DFT results

TaHfSi(010) surface [#46], t_film = 12.6 Å / GGA-PBE / calculated Eg: 0.00 eV